DFT results

silver antimony sulfide (P2/c); r2SCAN; energy separation ΔE to the next valence band 0.00 eV
RbIBrF (R3m); r²SCAN+rVV10; energy separation ΔE to the next valence band 0.00 eV